When LiNi2IO6 (R3) is calculated with DFT (PBEsol) (remark: without LO-TO splitting), the highest zone-center phonon is 589 cm⁻¹. When HfAuCu4 intermetallic (F-43m) (+2% (001) biaxial strain) is calculated with PET-OMat-S (machine-learned potential) (remark: without LO-TO splitting), the highest zone-center phonon is 320 cm⁻¹. We ran DFT (PBEsol) on InGaZnO4 (R3m) (-0.75% uniaxial strain along [1-100]) and found that its energy relative to the unstrained cell is 0.321 meV/atom and its uniaxial stress, positive in tension is -1.165 GPa. We ran DFT (r2SCAN) on titanium molybdenum silicide (TiMoSi4) (P4/mmm) and found that its resistivity times mean free path, ρλ (along c) is 22.44 10⁻¹⁶ Ω m². When niobium gallium silicide (Nb4GaSi) (I422) (using the Zr4GaSi cell parameters) is calculated with DFT (PBEsol), the calculated band gap is 0.00 eV. When titanium tungsten carbide (Ti2WC2) (R3m) is calculated with rVV10, the density of states within about 0.2 eV of the Fermi level is 0.267 states/eV per atom. We ran DFT (PBEsol) on molybdenum nickel germanide (MoNiGe) (Imma) (remark: without LO-TO splitting) and found that its highest zone-center phonon is 409 cm⁻¹. When cobalt gallium germanide (Co3Ga2Ge2) (Immm) is calculated with hybrid DFT (HSE06), the volume is 12.7 Å³ per atom. We ran DFT (PBEsol) on YZr3Al8 intermetallic (R3m) (remark: doubtful) and found that its resistivity from phonons at 300 K (in the basal plane) is 36.60 μΩ cm, its resistivity from phonons at 300 K (along c) is 33.31 μΩ cm, its electron-phonon coupling constant λ is 0.138 and its electrons' mean free path at 300 K is 9.246 nm. We ran MS-PBEl on TaMo2AlB8 (P6/mmm) (remark: doubtful: it includes the strain energy of another functional's geometry) and found that its formation energy is -0.31 eV per atom. We ran PET-OMat-S (machine-learned potential) on ε1-tricopper germanide (Pmmn) (+0.75% (001) biaxial strain) (remark: without LO-TO splitting) and found that its highest zone-center phonon is 228 cm⁻¹. We ran DFT (PBEsol) on francium palladium hydride (Fr2PdH6) (Fm-3m) and found that its hole mass (harmonic mean over directions) is 1.500 m_e, its shear modulus (Hill average) is 5.11 GPa, its Young's modulus (Hill average) is 13.58 GPa, its elastic constant C11 is 20.00 GPa and its elastic constant C12 is 9.62 GPa. We ran PET-OMat-S (machine-learned potential) on CaLaPd2As2 (P-3m1) and found that its bulk modulus is 75 GPa. When Ti2C (dititanium carbide) (P-31m) is calculated with LDA (VWN), the density of states within about 0.2 eV of the Fermi level is 1.034 states/eV per atom. We ran LAK on fluorite-type cobalt disilicide (+2% biaxial strain parallel to (001), zero out-of-plane strain) and found that its density of states within about 0.2 eV of the Fermi level is 0.346 states/eV per atom, its mean Fermi velocity is 7.427 10⁵ m/s, its energy relative to the unstrained cell is 11.34 meV/atom and its mean in-plane stress, positive in tension is 7.185 GPa. We ran DFT (PBEsol) on scandium bismuth selenide (ScBiSe3) (P21/m) and found that its volume is 27.1 Å³ per atom.